First-principles data

## (11-20) In2Al2P3As surface (space group P3m1), d_slab = 6.1 Å
hybrid DFT (HSE06) results
CBM depth below vacuum: 4.1 eV

## (110) Ag2TeS surface (space group Cmc2_1), d_slab = 12.2 Å
hybrid DFT (HSE06) results
remark: doubtful
CBM depth below vacuum: 4.0 eV

## Ni3GeSi2 (space group P2_1/m)
r²SCAN+rVV10 results
density of states within about 0.4 eV of the Fermi energy: 0.299 states/eV per atom

## (110) intermetallic MnFe3PtNi3 surface (space group P4mm), d_slab = 7.3 Å
DFT (PBEsol) results
E_vac − EF: 4.8 eV